Calculated properties

When the reaction Zr(CH3)3* + F* + CH4(g) → Zr(CH3)4* + HF(g) at a top Zr atom (originally bonded to 6 F; already out on the surface, 6.4 Å from its lattice site) on fluorinated monoclinic ZrO2(-111), with 18.0 F per nm² (in a rebuilt form of the surface, 1.33 nm² cell) is calculated with RPBE//r2SCAN+rVV10 (remark: not checked against measurements; the surface has many rebuilt forms, and lower ones may exist; the surface is metastable, as it has a lower form), the reaction energy of the ligand's uptake is 3.28 eV.
When the reaction Pb(CH3)* + F* + Al(CH3)3(g) → Pb(CH3)2* + AlF(CH3)2(g) at a top Pb atom (originally bonded to 7 F) on (111) crystal plane of beta-phase PbF2, as a surface (simulation cell with a 1.35 nm² cross-section parallel to the surface) is calculated with rev-vdW-DF2//r2SCAN+rVV10 (remark: not checked against measurements; may include a rearrangement of the surface), the reaction energy of the ligand's uptake is -0.28 eV.
We ran ωB97M-V//r2SCAN+rVV10 on the reaction Mg(OH)* + Cl* + H2O(g) → Mg(OH)2* + HCl(g) at a top Mg atom (originally bonded to 5 Cl) on MgCl2 (10-14) (simulation cell with a 1.56 nm² cross-section parallel to the surface) (remark: not checked against measurements) and found that its reaction energy of the ligand's uptake is 0.19 eV.
When the reaction Al(CH3COO)* + F* + CH3COOH(g) → Al(CH3COO)2* + HF(g) at a top Al atom (originally bonded to 3 O and 3 F) on fluorinated α-Al2O3 (0001) surface with an F coverage of 15.3 nm⁻² (simulation cell with a 1.37 nm² cross-section parallel to the surface) is calculated with rev-vdW-DF2//r2SCAN+rVV10 (remark: not checked against measurements), the reaction energy of the ligand's uptake is 0.64 eV.